Within DFT-PBEsol, the (11-20) surface of Al2AsSb in P3m1, no. 156 (12.5 Å thick) is found to have a surface energy of 0.57 J/m².

Within PET-OMat-S (machine-learned potential), CdGe2Li2Si in R3m, no. 160 is found to have an elastic constant C44 of 24.41 GPa, a Poisson's ratio (Hill average) of 0.289, a longitudinal speed of sound in a polycrystal of 4.230 km/s, a transverse speed of sound in a polycrystal of 2.306 km/s and an elastic Debye temperature of 285.1 K.

NaLaHfSnO6 in I-4 was studied in DFT-PBEsol, where its formation energy equals -2.79 eV per atom.

Within rVV10, MgCd2Pb3O6 in Imm2 is found to have a volume of 18.4 Å³ per atom.

The (11-20) surface of lanthanum yttrium oxide (LaYO3) in P-3m1, no. 164 (5.7 Å thick) was studied in DFT-PBE, where its calculated band gap equals 2.77 eV.

Within r2SCAN+rVV10, the (100) surface of rutile vanadium dioxide (9.1 Å thick) (remark: doubtful: differences from other cells or methods may come from unequal k-meshes, smearings or other settings) is found to have a largest spin moment on one atom of 1.110 μB.

The (11-20) surface of Al2AsP in R3m, no. 160 (7.9 Å thick) was studied in DFT-r2SCAN, where its ionization energy equals 5.84 eV.

Within DFT-PBE, the (0001) surface of beta-germanium nitride (7.7 Å thick) is found to have an electron affinity of 5.16 eV.

As measured, bulk SiC (cubic, F-43m) has a smallest direct gap of 6.0 eV (300 K). The (110) surface of beta-silicon carbide (H-passivated thin film, t = 4.6 Å) was studied in GLLB-SC, where its calculated smallest direct gap equals 4.696 eV.

Within DFT-r2SCAN, B substituting for C (B_{C}) in CGe2Si2Sn in P3m1, no. 156 (1-in-4 replacement) is found to have a lattice constant a of 3.795 Å, a lattice constant c of 9.440 Å, a mean distance from the doped site to its nearest neighbour of 1.967 Å and a change in volume per atom of 0.827 %.

Within rev-vdW-DF2, a 2D sheet of platinum zinc oxide PtZnO2 in P4/nmm, no. 129 (1-layer-thick film) is found to have a mean distance to the nearest neighbour of 2.057 Å, a height between the outermost atoms of 3.736 Å and a lattice constant a of 3.995 Å.

Within DFT-PBEsol, the lanthanum yttrium tantalum oxide LaYTa2O8 in C2, no. 5 is found to have a hole mass (harmonic mean over directions) of 2.071 m_e.

The (100) surface of zirconium titanate (ZrTiO4) in P2_1, no. 4 (14.5 Å thick) was studied in DFT (LDA), where its ionization energy equals 7.54 eV.

A neutral Se vacancy (site 3 of 3) in a sheet of WSSe (27-atom cell) was studied in HSE06@PBE, where its calculated widest gap near the Fermi level equals 1.678 eV and its calculated gap between filled and empty levels equals 1.678 eV.

Within AM05, a film, in (11-20) orientation, of tantalum carbide (TaC) (thickness: approx. 8 Å) is found to have a work function of 3.51 eV.

Pt substituting for Ru (Pt_{Ru}) in Heusler AlRu2Ti (1-in-16 replacement) was studied in rev-vdW-DF2 (remark: doubtful), where its density of states within about 0.4 eV of the Fermi level equals 0.601 states/eV per atom.

the titanium iridium oxide TiIrO4 in I-4m2, no. 119 was studied in DFT-PBE, where its formation energy equals -1.74 eV per atom.

A 2D sheet of vanadium disulfide (VS2) in P-3m1, no. 164 (1-layer-thick film) was studied in PBE+D3(BJ), where its cleavage energy equals 0.64 J/m².

Within r2SCAN+D3(BJ)-ATM, a neutral O vacancy (site 3 of 8) in MgZnO2 in Cm (32-atom cell, from the pure elements) (remark: doubtful: it includes the strain energy of another functional's geometry) is found to have a formation energy of 5.30 eV.

A neutral Mo-on-Se antisite (site 1 of 2) in Mo2SSe2Te in P3m1 (24-atom cell) was studied in DFT (LDA), where its calculated widest gap near the Fermi level equals 0.237 eV and its calculated gap between filled and empty levels equals 0.000 eV.

Within DFT-PBE, a neutral vacancy on the Cl sublattice (V_{Cl}) (site 1 of 2) in a sheet of BrCl3N4Zr4 (supercell size: 36 atoms, reference: pure elements) (remark: doubtful: it includes the strain energy of another functional's geometry) is found to have a formation energy of 4.20 eV.

Within PBE+D3(BJ), a neutral vacancy on the S sublattice (V_{S}) (site 3 of 3) in S3Sn2Te in P3m1, no. 156 (supercell size: 24 atoms, reference: pure elements) is found to have a formation energy of 1.81 eV.

The (010) surface of titanium vanadium silicide TiVSi4 in Amm2, no. 38 (5.2 Å thick) was studied in rVV10, where its density of states within about 0.2 eV of the Fermi level equals 0.762 states/eV per atom.

Within DFT-PBEsol, the Ta-Nb compound Ta5Nb in P2/m, no. 10 is found to have a density of states at the Fermi level of 1.262 states/eV per atom.

As measured, Bi2Te3 (R-3m) has an electron affinity of 5.2 eV. A 2D sheet of bismuth telluride (Bi2Te3) in R-3m, no. 166 (1-layer-thick film) was studied in PBE+D3(BJ), where its electron affinity equals 4.31 eV.

Within GLLB-SC, a 2D sheet of hafnium zirconium titanium sulfide HfZrTiS6 in R3, no. 146 (1-layer-thick film) is found to have a hole mass (harmonic mean over directions) of 0.276 m_e.

A neutral vacancy on the As sublattice (V_{As}) (site 2 of 2) in As5Cs3O9 in P31m, no. 157 (34-atom supercell) was studied in HSE06@PBE, where its calculated gap between filled and empty levels equals 2.105 eV, its net spin moment of the cell equals 1 μB and its largest spin moment on one atom equals 0.339 μB.

the zirconium titanium silicide ZrTiSi4 in Amm2, no. 38 was studied in revPBE, where its density of states within about 0.4 eV of the Fermi level equals 0.274 states/eV per atom.

MoFePt2Sn2 in R3m was studied in DFT-PBE, where its largest spin moment on one atom equals 3.186 μB.

Within DFT (LDA), a sheet of ZrSSe in P-3m1 (2 layers) is found to have an ionization energy of 5.91 eV.

The (10-11) surface of Li2HfN2 in P-3m1 (7.5 Å film) was studied in DFT-PBE, where its electron affinity equals 2.34 eV.

Within DFT-r2SCAN, the (11-20) surface of lead cadmium tin telluride PbCdSnTe3 in P3m1, no. 156 (8.8 Å thick) is found to have an electron affinity of 4.07 eV.